Computed values

formula  symmetry  theory  result
Li<sub>4</sub>Te  R-3m, No. 166  r2SCAN+rVV10  calculated density 2.59 g/cm³; cohesive energy per atom 2.42 eV per atom; electronic density of states at the Fermi level N(E<sub>F</sub>) 0.198 per eV per atom
Cs<sub>2</sub>LiVO<sub>4</sub>  I-4, No. 82  r2SCAN  calculated density 4.47 g/cm³; E<sub>hull</sub> (compound itself excluded from the hull) 43 meV per atom; cohesive energy per atom 4.78 eV per atom
GdAu3O6  R-3  r2SCAN  calculated density 10.69 g/cm³; E<sub>hull</sub> (compound itself excluded from the hull) 83 meV per atom; cohesive energy per atom 4.15 eV per atom
AlCrP<sub>2</sub>O<sub>2</sub>N<sub>4</sub>  P2<sub>1</sub>/m, No. 11  r2SCAN  calculated density 4.19 g/cm³; E<sub>hull</sub> (compound itself excluded from the hull) 0 meV per atom; cohesive energy per atom 5.25 eV per atom
Co2PdSn4  R-3m  PBEsol  calculated density 8.97 g/cm³; E<sub>hull</sub> (compound itself excluded from the hull) 67 meV per atom; electronic density of states at the Fermi level N(E<sub>F</sub>) 0.58 per eV per atom
YZr<sub>2</sub>N<sub>3</sub>  P-3m1, No. 164  r2SCAN  calculated density 6.79 g/cm³; E<sub>hull</sub> (compound itself excluded from the hull) 10 meV per atom; cohesive energy per atom 6.94 eV per atom; electronic density of states at the Fermi level N(E<sub>F</sub>) 0.26 per eV per atom
Be<sub>6</sub>Al<sub>6</sub>C<sub>3</sub>Se<sub>5</sub>S<sub>4</sub>  P-4m2, No. 115  r2SCAN  calculated density 3.38 g/cm³; E<sub>hull</sub> (compound itself excluded from the hull) 38 meV per atom; cohesive energy per atom 4.63 eV per atom
Ge<sub>4</sub>Se<sub>3</sub>S  P-1, No. 2  r2SCAN+D4  calculated density 4.98 g/cm³; E<sub>hull</sub> (compound itself excluded from the hull) 21 meV per atom
Li<sub>3</sub>GaGe<sub>2</sub>  Cmcm, No. 63  r2SCAN+rVV10  calculated density 4.01 g/cm³; E<sub>hull</sub> (compound itself excluded from the hull) 81 meV per atom; cohesive energy per atom 2.94 eV per atom; electronic density of states at the Fermi level N(E<sub>F</sub>) 0.21 per eV per atom
CoBO<sub>3</sub>  P-31c, No. 163  r2SCAN  calculated density 4.98 g/cm³; E<sub>hull</sub> (compound itself excluded from the hull) 87 meV per atom; cohesive energy per atom 5.74 eV per atom
LiSb<sub>2</sub>S<sub>4</sub>  Fd-3m, No. 227  r2SCAN+rVV10  calculated density 3.88 g/cm³; E<sub>hull</sub> (compound itself excluded from the hull) 84 meV per atom; cohesive energy per atom 3.27 eV per atom; electronic density of states at the Fermi level N(E<sub>F</sub>) 0.85 per eV per atom
Li2Y6N7  R-3  r2SCAN  calculated density 5.21 g/cm³; E<sub>hull</sub> (compound itself excluded from the hull) 116 meV per atom; cohesive energy per atom 5.63 eV per atom; electronic density of states at the Fermi level N(E<sub>F</sub>) 0.49 per eV per atom
Co3RuSi4  R3  r2SCAN  calculated density 7.16 g/cm³; cohesive energy per atom 5.39 eV per atom; electronic density of states at the Fermi level N(E<sub>F</sub>) 0.164 per eV per atom
CsTaB<sub>2</sub>O<sub>6</sub>  Pmn2<sub>1</sub>, No. 31  r2SCAN  calculated density 4.90 g/cm³; E<sub>hull</sub> (compound itself excluded from the hull) -19 meV per atom; cohesive energy per atom 6.60 eV per atom
Sc<sub>3</sub>Ru<sub>4</sub>Sn  Im-3m, No. 229  r2SCAN  calculated density 8.43 g/cm³; E<sub>hull</sub> (compound itself excluded from the hull) -34 meV per atom; cohesive energy per atom 5.64 eV per atom; electronic density of states at the Fermi level N(E<sub>F</sub>) 0.57 per eV per atom
CsRbHfWB2O9  C2  r2SCAN  calculated density 4.52 g/cm³; E<sub>hull</sub> (compound itself excluded from the hull) 32 meV per atom; cohesive energy per atom 6.30 eV per atom